First-principles data

ZrFeSbO6 (P312) | r2SCAN+U and HSE06 (remark: signs depend on the cell's orientation) | piezoelectric strain constant d14 0.1 pC/N | piezoelectric strain constant d22 0.0 pC/N
RuYO4 (P21/c) | r2SCAN (remark: has imaginary modes) | largest imaginary phonon frequency -20 cm^-1 | maximum phonon frequency 767 cm^-1 | maximum longitudinal phonon frequency at the Gamma point 767 cm^-1
BaDy2O4 (Pnma) | r2SCAN | E_form -3.61 eV atom⁻¹
pyrite-type NiS2 (Pa-3) | r2SCAN | orientation-averaged linear expansion coefficient α(300 K) 11.4 ×10⁻⁶ K⁻¹ | mean CLTE, 300 K to 1000 K 12.2 ×10⁻⁶ K⁻¹ | α_L (full QHA, 300 K) 11.9 ×10⁻⁶ K⁻¹ | mode-averaged Grüneisen parameter ⟨γ⟩ at room temperature 1.33 | thermal pressure coefficient γ_V at room temperature 3.1 MPa/K | zero-point volume expansion 0.62 % of volume
MnFe2F8 (I-42m) | r2SCAN+U and HSE06 (remark: signs depend on the cell's orientation) | piezoelectric coefficient e14 -0.40 C m⁻² | piezoelectric coefficient e36 -3.39 C m⁻²
Pd5InSe (P4/mmm) | r2SCAN | electron-phonon coupling strength 0.35 | relative contribution of the three lowest phonon branches to λ 32 % | superconducting transition temperature 0.00 K | anisotropic superconducting transition temperature 0.17 K | renormalized Sommerfeld coefficient γ_0(1 + λ_ep) 11 mJ/(K² mol of formula units) | total DOS at the Fermi level (both spins) 0.52 per eV per atom
LaSrI4 (C2/c), n-type carriers | r2SCAN + SOC (remark: The undoped crystal's own electrons and holes change the coefficient by 10 μV/K or more up to 10²⁰ per cm³ at 300 K, up to 10²⁰ at 600 K and up to 10²¹ at 900 K, and the second set's often at heavier doping and lower temperature too. Those values, of which some even have their sign reversed, hang on the overlap, and on giving electrons and holes the same relaxation time. r2SCAN can close a real gap) | S at carrier concentration 1e+18 cm⁻³ and T = 600 K 13 μV K⁻¹ | S at carrier concentration 1e+19 cm⁻³ and T = 600 K 12 μV K⁻¹ | S at carrier concentration 1e+20 cm⁻³ and T = 600 K 4 μV K⁻¹ | S at carrier concentration 1e+21 cm⁻³ and T = 600 K 39 μV K⁻¹
CdCs3Cl5 (I4/mcm) | r2SCAN and r2SCAN+rVV10 | frequency of the highest polar LO mode 288 cm^-1